DFT results

crystal	case	functional	remark	nearest nonbonded approach of adsorbate H to surface S [angstrom]	largest Δr(Ti–N) upon adsorption [angstrom]
Ti(NMe2)4 adsorbed on a free monolayer of MoS2, with one top S in 16 missing	molecular adsorption, coverage 0.72 nm⁻²	r2SCAN+rVV10	the gap nearly closes, so it's sensitive to the cell and method	2.79	0.016